{"compound": "Ti3Ir2PdAl3", "space_group": "P-62m", "method": "HSE06", "elastic stiffness c33 [GPa]": 279.8, "elastic stiffness c44 [GPa]": 107.8, "Voigt-Reuss-Hill Poisson ratio ν_VRH": 0.280, "polycrystalline longitudinal sound velocity [km s⁻¹]": 6.016, "transverse sound velocity vt of the polycrystalline aggregate [km s⁻¹]": 3.327, "Debye temperature from elastic wave velocities [K]": 446.1}